HfO₂(-111) (monoclinic, hydroxylated, 2.3 terminal OH nm⁻² + 2.3 bridging OH nm⁻²), O atom (bonded to H and C, and to Hf of the surface; donating an H bond to O) of intact adsorbed tBuOH, surface coverage 0.76 nm⁻²
functional: PBEsol ΔSCF on r2SCAN+rVV10 geometries
remark: its lab check passed, but had no case like this
EB(O 1s) (adsorbate-free surface E_vac = 0, calibrated to one experimental line): 537.48 eV
O 1s BE shift from the substrate signal: 2.13 eV

α-SiO₂(0001) (quartz) with 9.7 geminal Si–OH groups per nm², surface O atom (bonded to H and Si, and to Ga of the adsorbate; donating an H bond to O; 0.1 Å below the adsorbate-free surface's top heavy atom) beside intact adsorbed GaCl3, surface coverage 0.70 nm⁻²
functional: PBEsol ΔSCF on r2SCAN+rVV10 geometries
remark: its lab check passed, but had no case like this
EB(O 1s) (adsorbate-free surface E_vac = 0, calibrated to one experimental line): 538.88 eV
O 1s BE shift from the substrate signal: 0.90 eV

β-Si₃N₄(0001) (6.0 OH/nm², 6.0 NH/nm²), surface O atom (bonded to H and Si, and to Ga of the adsorbate; donating an H bond to N; level with the adsorbate-free surface's top heavy atom) beside intact adsorbed GaEt3, surface coverage 0.67 nm⁻²
functional: PBEsol ΔSCF on r2SCAN+rVV10 geometries
remark: its lab check passed, but had no case like this; the surface is metastable, as it has a lower form
EB(O 1s) (adsorbate-free surface E_vac = 0, calibrated to one experimental line): 537.92 eV

fluorinated wurtzite ZnO(10-10) with 11.9 F per nm², surface O atom (bonded to 4 Zn; 1.7 Å below the adsorbate-free surface's top heavy atom) beside reacted XeF2 (split into FXe (on O) and F (on Zn)), surface coverage 0.75 nm⁻²
functional: PBEsol ΔSCF on r2SCAN+rVV10 geometries
remark: its lab check passed, but had no case like this; the surface is metastable, as it has a lower form; other products may be lower
EB(O 1s) (adsorbate-free surface E_vac = 0, calibrated to one experimental line): 537.11 eV
O 1s BE shift from the substrate signal: -0.08 eV

a-InGaZnO₄ with OH coverage of 6.9 nm⁻², O atom (in C4H13N2OSn; bonded to H and Sn; donating an H bond to O) of the adsorbed product of the step O-Sn(NMe2)3* + H2O → O-Sn(NMe2)2(OH)* + HNMe2 (earlier: Sn(NMe2)4 binds at O-H and loses NMe2 as HNMe2), surface coverage 0.86 nm⁻²
functional: HSE06 ΔSCF on r2SCAN+rVV10 geometries
remark: its lab check passed, but had no case like this; one small patch, and a learned potential made the glass; the surface is metastable, as it has a lower form; the product may have lower forms
EB(O 1s) (adsorbate-free surface E_vac = 0, calibrated to one experimental line): 535.32 eV
O 1s BE shift from the substrate signal: 0.78 eV

clean m-ZrO₂(-111), O atom (in C3H9OSi; bonded to Si, and to Zr of the surface) of reacted SiMe3(OH) (split into C3H9OSi (on Zr) and H (on O)), surface coverage 0.75 nm⁻²
functional: HSE06 ΔSCF on r2SCAN+rVV10 geometries
remark: its lab check passed, but had no case like this; other products may be lower
EB(O 1s) (adsorbate-free surface E_vac = 0, calibrated to one experimental line): 535.09 eV
O 1s BE shift from the substrate signal: -0.09 eV

hexagonal La₂O₃(0001) hydroxylated to 10.0 OH groups/nm², surface O atom (bonded to 2 La, and to Ti of the adsorbate; 0.1 Å below the adsorbate-free surface's top heavy atom) beside the adsorbed product of the step O-Ti(NMe2)3* + H2O → O-Ti(NMe2)2(OH)* + HNMe2 (earlier: Ti(NMe2)4 binds at O-H and loses NMe2 as HNMe2), surface coverage 0.83 nm⁻²
functional: PBEsol ΔSCF on r2SCAN+rVV10 geometries
remark: its lab check passed, but had no case like this; one of several forms of this termination; the surface is metastable, as it has a lower form; the product may have lower forms; a little less sure, as it converged slowly
EB(O 1s) (adsorbate-free surface E_vac = 0, calibrated to one experimental line): 533.23 eV

NH₂- and H-passivated Si(100)-2×1 (one of each per dimer, NH₂ lining one side of the row and H the other), O atom (in C5H2F6O2; bonded to H and C; accepting an H bond from N, donating an H bond to O) of reacted hexafluoroacetylacetone (enol) (inserted into a surface Si-Si bond), surface coverage 0.85 nm⁻²
functional: PBEsol ΔSCF on r2SCAN+rVV10 geometries
remark: its lab check passed, but had no case like this; other products may be lower
EB(O 1s) (adsorbate-free surface E_vac = 0, calibrated to one experimental line): 537.86 eV

OH-terminated anatase TiO₂(001) (4.7 terminal OH nm⁻²), O atom (in C3H8O2Ti; bonded to H and Ti; accepting an H bond from O, donating an H bond to O) of the adsorbed product of the step (O)2Ti(OiPr)2* + H2O → (O)2Ti(OH)(OiPr)* + iPrOH (earlier: Ti(OiPr)4 binds at O-H and loses OiPr as iPrOH, then the grafted group loses OiPr as iPrOH to another O-H), surface coverage 0.78 nm⁻²
functional: r2SCAN ΔSCF on r2SCAN+rVV10 geometries
remark: its lab check passed, but had no case like this; the real surface's full reconstruction is left out; the product may have lower forms
EB(O 1s) (adsorbate-free surface E_vac = 0, calibrated to one experimental line): 536.55 eV
O 1s BE shift from the substrate signal: 0.89 eV
O 1s XPS shift due to initial-state effects, measured from the substrate's own peak: -0.46 eV
ΔBE_final(O 1s) vs. substrate peak: 1.35 eV

bare (111) surface of cubic bixbyite In₂O₃, O atom (bonded to C, and to In of the surface; accepting an H bond from O) of intact adsorbed hexafluoroacetylacetone (enol), surface coverage 0.56 nm⁻²
functional: r2SCAN ΔSCF on r2SCAN+rVV10 geometries
remark: its lab check passed, but had no case like this
EB(O 1s) (adsorbate-free surface E_vac = 0, calibrated to one experimental line): 536.74 eV
O 1s BE shift from the substrate signal: 1.80 eV
O 1s XPS shift due to initial-state effects, measured from the substrate's own peak: 0.60 eV
ΔBE_final(O 1s) vs. substrate peak: 1.20 eV

hydroxylated α-Al₂O₃(0001) (15.3 bridging OH/nm²), O atom (in C3NiO3; bonded to C; one of 3 alike) of the adsorbed product of the step Ni(CO)4 → Ni(CO)3* + CO, surface coverage 0.73 nm⁻²
functional: r2SCAN ΔSCF on r2SCAN+rVV10 geometries
remark: its lab check passed, but had no case like this; the product may have lower forms; less sure, as electrons probably drifted into a level that the hole pulls down
EB(O 1s) (adsorbate-free surface E_vac = 0, calibrated to one experimental line): 538.14 eV
O 1s BE shift from the substrate signal: 3.90 eV
ΔBE_final(O 1s) vs. substrate peak: 0.17 eV

clean C54 TiSi₂(001) surface, O atom (bonded to C; one of 2 alike) of intact adsorbed dicobalt hexacarbonyl tert-butylacetylene, surface coverage 0.64 nm⁻²
functional: PBEsol ΔSCF on r2SCAN+rVV10 geometries
remark: its lab check passed, but had no case like this; the thin slab distorts; the surface is metastable, as it has a lower form; partly dissociated, with a bond stretched by over 18%; a charge-transfer final state, so the main line may lie higher
O 1s BE (vs. EF, one-point calibration to experiment): 532.81 eV